First-principles data

r²SCAN gives Zn at the Σ17 (530)[001] symmetric tilt grain boundary in bcc Mo (one solute atom per 0.87 nm²) (remark: not checked against measurements) a surface segregation energy from a substitutional site in bulk Mo, solute at its most stable site on either fracture surface (negative if bound) of -1.78 eV.